Calculated properties

NbTaO5 in Cm was studied in GGA-PBE, where its calculated electronic band gap equals 2.9 eV.
CuPt-type In0.5Ga0.5As was studied in HSE, where its calculated electronic band gap equals 0.5 eV. When In0.5Ga0.5As (alloy) is measured, the band gap is 0.8 eV (polycrystal, 100 K, direct, n = 5e16 to 2.5e18 cm-3, photoconductivity).
Within HSE, a free-standing 2D crystal of HfWTe4 (on the lattice of WMoTe4) is found to have a calculated electronic band gap of 0.0 eV.
Within HSE, Zn2STe in P3m1 is found to have a calculated electronic band gap of 1.2 eV. In the lab, ZnS0.5Te0.5 (alloy) shows a band gap of 2.36 eV.
TlTe in I4/mcm (+2% biaxial strain in the (100) plane) was studied in GGA-PBEsol, where its calculated electronic band gap equals 0.0 eV.
hexagonal La2O2S in P-3m1 was studied in LDA, where its calculated electronic band gap equals 2.9 eV.
Within GGA-PBE, MgHgF4 in Cmmm (+0.8% biaxial strain in the (100) plane) is found to have a calculated electronic band gap of 2.1 eV.
Al3Sc2Y3N8 in Cm was studied in r²SCAN, where its calculated electronic band gap equals 1.0 eV.
ZnMnS2 in Cm (+2% biaxial strain in the (010) plane, other dimensions held) was studied in GGA-PBEsol, where its calculated electronic band gap equals 1.1 eV.
Within PBEsol+D3, HgCdPCl in Pmm2 is found to have a calculated electronic band gap of 0.8 eV.
GaSc2N3 in P-3m1 (on the lattice of Sc2InN3) was studied in GW (G0W0@PBE), where its calculated electronic band gap equals 1.8 eV.
TaZrN2 in P4/mmm was studied in LDA, where its calculated electronic band gap equals 0.0 eV.
Within GGA-PBE, VLiF4 in I41md is found to have a calculated electronic band gap of 0.0 eV.
Within GGA-PBE, berthierite (FeSb2S4) (-2.4% uniaxial strain along [100]) (remark: doubtful) is found to have a calculated electronic band gap of 0.2 eV.
ordered Sc0.5Ga0.5N in R-3m (on the lattice of ScInN2) was studied in r2SCANh, where its calculated electronic band gap equals 2.6 eV.
Within revTPSS, AgCoRhNb in Pmmm (+1% biaxial strain in the (001) plane) is found to have a calculated electronic band gap of 0.0 eV.